DFT results

MoTaSnS<sub>6</sub> [P3m1], at 3 GPa
functional: PBEsol+DMFT
maximum long-time d-shell magnetic moment in the paramagnetic phase: 0.205 μB
largest equal-time local magnetic moment of any d shell: 1.835 μB
quasiparticle mass enhancement factor m*/m<sub>b</sub>: 1.082

InAlS3 [R3c], +1% biaxial strain in the (0001) plane
functional: DFT-PBEsol
volume per atom: 19.5 Å³ per atom

InGeTe2 [R-3m]
functional: WC
N(E) within ~0.4 eV of E<sub>F</sub>: 0.400 states/eV per atom

SnNa<sub>2</sub>F<sub>6</sub> [P-31m]
functional: DFT-PBEsol
total (electronic + ionic) dielectric constant: 5.1

Zr<sub>2</sub>LaCd<sub>3</sub> [P4/mmm]
functional: SevenNet-l3i5 (machine-learned potential)
remark: doubtful: it relaxed to a cell whose proportions differ from the given one's by over 8%
Hill shear modulus: 23.13 GPa
modulus of elasticity (Hill average): 62.40 GPa
second-order elastic constant C<sub>11</sub>: 88.04 GPa
second-order elastic constant C<sub>12</sub>: 51.17 GPa
second-order elastic constant C<sub>13</sub>: 64.15 GPa
second-order elastic constant C<sub>33</sub>: 85.70 GPa

Ni<sub>2</sub>ZrSi<sub>2</sub> [I4/mmm]
functional: vdW-DF
computed energy gap: 0.00 eV

RuTlNaF<sub>6</sub> [F-43m]
functional: DFT-r2SCAN
spin polarization near E<sub>F</sub>: -100 %
highest spin magnetic moment among all atomic sites: 1.538 μB

AlZnMg<sub>2</sub> [P4mm]
functional: SOGGA
remark: without LO-TO splitting
ω<sub>max</sub>(Γ): 262 1/cm